First-principles data

formula, symmetry, system, functional, remark, net magnetic moment [μB per atom]
Rb4NiMn2O6, C2/m, -, PBE+U, -, 0.00
AuNiF6, R-3, -, r²SCAN, -, 0.12
Mn2V3Pt2Ni3, P4/mmm, -, AM05, -, 0.72
AuCu3-type uranium trialuminide, -, under uniaxial strain of +0.75% in the [001] direction, r²SCAN, not the ground state, 0.68